r²SCAN+rVV10 run on EuCuBi (P63/mmc) finished: ρ = 9.19 g/cm³, decomposition energy ΔEd (compound minus competing phases) = 53 meV per atom, crystal binding energy relative to isolated atoms = 3.66 eV atom⁻¹, electronic density of states at the Fermi level N(EF) = 0.17 per eV per atom
HSEsol run on Cs2CdZnAs2 (P-6m2, no. 187) finished: magnetic moment = 0.00 μB per atom
r2SCAN meta-GGA run on RbLu2F7 (C2/c) finished: magnetic moment = 0.00 μB per atom
r2SCAN meta-GGA run on Hf3BN (R-3m, no. 166) finished: calculated electronic band gap = 0.00 eV
r2SCAN meta-GGA run on Be3AlC2 (P63/mmc) finished: formation enthalpy = -0.23 eV atom⁻¹
r²SCAN+rVV10 run on K11Cd2Sb5 (P-1) finished: formation enthalpy = -0.57 eV atom⁻¹
r²SCAN+U run on MnFeF4 (P2/m, no. 10) finished: largest local moment = 4.22 Bohr magnetons, Js = 0.77 T, FM stabilisation energy against the most favourable competing order = -10.6 meV per magnetic atom
r²SCAN+rVV10 run on Co2HfSi (P63/mmc, no. 194) finished: atomic volume = 13.3 Å³/atom
r²SCAN+rVV10 run on La2SnSe4 (I-42d) finished: magnetic moment = 0.00 μB per atom
PBE+U run on NiFeO(AsO4) (C2/c, no. 15) finished: calculated smallest direct band-gap energy Eg,dir = 1.66 eV
r2SCAN meta-GGA run on ordered In0.5Ga0.5F3 (R-3, no. 148) finished: formation enthalpy = -2.86 eV atom⁻¹
r²SCAN+U run on RbFeF5 (P4/m) finished: magnetic moment = 0.00 μB per atom
r²SCAN+rVV10 run on Cs2NaIrF6 (Fm-3m, no. 225) finished: formation enthalpy = -2.58 eV atom⁻¹
HSE06 hybrid DFT run on RbSbTeO6 (Imma, no. 74) finished: calculated smallest direct band-gap energy Eg,dir = 3.16 eV
r2SCAN meta-GGA run on Rb3NaMgTeO6 (C2, no. 5) finished: atomic volume = 14.8 Å³/atom
r²SCAN+rVV10 run on Gd(OH)S (P63mc, no. 186) finished: largest local moment = 6.89 Bohr magnetons, Js = 0.00 T, FM stabilisation energy against the most favourable competing order = -1 meV per magnetic atom
r²SCANh run on ordered AlAs0.5P0.5 (I-42d, no. 122) finished: magnetic moment = 0.00 μB per atom
r2SCAN meta-GGA run on GdIr2Pt3 (P6/mmm, no. 191) finished: formation enthalpy = -0.45 eV atom⁻¹
HSE06 hybrid DFT run on SrPa2O6 (P-31m, no. 162) finished: calculated smallest direct band-gap energy Eg,dir = 5.42 eV
r²SCAN+U run on RbNiF4 (Pmma, no. 51) finished: atomic volume = 14.3 Å³/atom
HSE06 hybrid DFT run on Fr2CsTe2 (R-3m) finished: calculated smallest direct band-gap energy Eg,dir = 2.13 eV
r2SCAN meta-GGA run on ZrFe2P2 (I4/mmm, no. 139), ISPIN = 1 finished: incompressibility = 221 GPa
HSE06 hybrid DFT run on lanthanum calcium oxyborate (Cm, no. 8) finished: calculated smallest direct band-gap energy Eg,dir = 6.06 eV
r2SCAN meta-GGA run on Pt2MnAl (P4/mmm, no. 123) finished: ρ = 13.50 g/cm³, decomposition energy ΔEd (compound minus competing phases) = 4 meV per atom, crystal binding energy relative to isolated atoms = 5.48 eV atom⁻¹, electronic density of states at the Fermi level N(EF) = 0.20 per eV per atom
HSE06 hybrid DFT run on NaCr5Se8 (C2/m) finished: Eg^HSE06 = 0.53 eV
r2SCAN meta-GGA run on Hf7Ta4Co8 (I4/mmm, no. 139) finished: calculated electronic band gap = 0.00 eV
r2SCAN meta-GGA run on Gd3PtAl5 (P-62m, no. 189) finished: formation enthalpy = -0.74 eV atom⁻¹
r2SCAN meta-GGA run on Lu2Zr5O13 (P1, no. 1) finished: ρ = 7.07 g/cm³, crystal binding energy relative to isolated atoms = 7.44 eV atom⁻¹
r2SCAN meta-GGA run on MnFeN2 (I-42d, no. 122) finished: largest local moment = 3.21 Bohr magnetons, Js = 0.27 T, absolute spin polarisation at the Fermi level = 100 %
r2SCAN meta-GGA run on GdAgZnP2 (P3m1) finished: calculated electronic band gap = 0.65 eV
r²SCAN+rVV10 run on BiSn2Se2Br3 (Cmc21) finished: calculated electronic band gap = 1.26 eV
r²SCAN+U run on Mn3SbO8 (P-421m, no. 113) finished: ρ = 5.63 g/cm³, electronic density of states at the Fermi level N(EF) = 0.146 per eV per atom